Simulation summary

We ran r²SCAN on Pd5PtSnSi2 [Pm] and found that its shear modulus is 49 GPa and its Young's modulus is 135 GPa. We ran LDA on Ge<sub>2</sub>Pt<sub>3</sub> [Pnma] and found that its density is 15.59 g/cm³, its energy above competing phases is -13 meV/atom and its states at Fermi level is 0.31 per eV per atom. In the lab, O4SiZr (phase not stated) shows a band gap of 6.5 eV (approximate). When reidite (O<sub>4</sub>SiZr) [I4<sub>1</sub>/a] is calculated with HSE, the calculated band gap is 6.0 eV. We ran r2SCAN+rVV10 on Cs2LiCuMg2Te4 [C222] and found that its density is 4.64 g/cm³, its energy above competing phases is 10 meV/atom and its cohesive energy is 3.18 eV/atom. We ran HSE on LiCuHgHfO4 [P2/m] and found that its calculated band gap is 3.2 eV. We ran r²SCAN on AlF<sub>19</sub>H<sub>20</sub>Mg<sub>3</sub>O<sub>21</sub>Zn<sub>16</sub> [P1] and found that its volume is 9 Å³/atom. When BiNb3O10 [P-1] is calculated with r²SCAN, the energy of formation is -2.3 eV/atom. In the lab, LiGaTe2 (I-42d) shows a band gap of 2.31 eV (chalcopyrite). We ran HSE on chalcopyrite LiGaTe2 [I-42d] and found that its calculated band gap is 2.5 eV.